DFT results

At the r2SCAN-D4//PBE0-D3(BJ) level, the gas-phase reaction GeMe3(nBu) → GeHMe3 + C4H8 (C4H8: 1-butene) (remark: not checked against measurements) shows a one-step activation enthalpy at 298 K of 354.8 kJ mol⁻¹.